PBEsol+D3(BJ) gives Cs2SiSe3 (C2/m) (remark: doubtful: the differences between the cells may be largely numerical noise or rounding) a directionally averaged hole effective mass (harmonic mean) of 1.425 m0.
PBE+D3 gives Cd2SnGeO6 (R3, no. 146) a directionally averaged hole effective mass (harmonic mean) of 2.038 m0.
GGA-PBE gives Ba2BiTaO6 (Pmm2, no. 25) (in the Pb2BiTaO6 lattice) (remark: doubtful) a directionally averaged hole effective mass (harmonic mean) of 1.063 m0.
revPBE gives ordered Sn0.25Si0.75C (Amm2, no. 38) a directionally averaged hole effective mass (harmonic mean) of 0.453 m0.